{"compound": "LiBS3", "space_group": "P21/c", "method": "G₀W₀@r2SCAN", "calculated excess of the least direct gap over the band gap by G0W0, before the exciton [eV]": 0.22}
{"compound": "cubic barium zirconate", "method": "G₀W₀@r2SCAN", "calculated excess of the least direct gap over the band gap by G0W0, before the exciton [eV]": 0.31}
{"compound": "BeHg2Te3", "space_group": "Cmc21", "method": "G₀W₀@r2SCAN", "calculated excess of the least direct gap over the band gap by G0W0, before the exciton [eV]": 0.00}
{"compound": "strontium pyrotantalate (Sr2Ta2O7)", "space_group": "Cmcm", "method": "G₀W₀@r2SCAN", "calculated excess of the least direct gap over the band gap by G0W0, before the exciton [eV]": 0.02}
{"compound": "In2GeSe", "space_group": "I-42d", "method": "G₀W₀@r2SCAN", "calculated excess of the least direct gap over the band gap by G0W0, before the exciton [eV]": 0.00}
{"compound": "sodium tellurate (Na2TeO4)", "space_group": "P21/c", "method": "G₀W₀@r2SCAN", "calculated excess of the least direct gap over the band gap by G0W0, before the exciton [eV]": 0.07}
{"compound": "LaSr2SbO6", "space_group": "P21/c", "method": "G₀W₀@r2SCAN", "calculated excess of the least direct gap over the band gap by G0W0, before the exciton [eV]": 0.18}
{"compound": "cadmium germanium nitride (CdGeN2)", "space_group": "Pna21", "method": "G₀W₀@r2SCAN", "calculated excess of the least direct gap over the band gap by G0W0, before the exciton [eV]": 0.04}